Simulation summary

trigonal Ni2In3 [P-3m1] was studied in PBEsol (remark: not checked against measurements), where its square of the intraband plasma energy along the a axis equals 30.6 eV² and its squared Drude plasma frequency (ħω_p)² along c equals 18.9 eV².